Calculated properties

* CpRu(CO)2Et + (CH3)3CNH2 thermal ALD of Ru on an Ru(0001) substrate, doses: 10 Pa for 2 s then 100 Pa for 10 s, with 5 s purges: a mean-field microkinetic model on RPBE//rev-vdW-DF2 (worse than guessing on published processes) (remark: this model missed its lab check; the model has no sink for the precursor's carbon, so any that stays limits growth; no growth of Ru, with solid C favoured; that may be false, as this functional puts deposition too far uphill; not yet steady) net areal density of Ru atoms added per cycle at 100 °C 0.012 atoms/nm², net areal density of Ru atoms added per cycle at 200 °C 0.00 atoms/nm²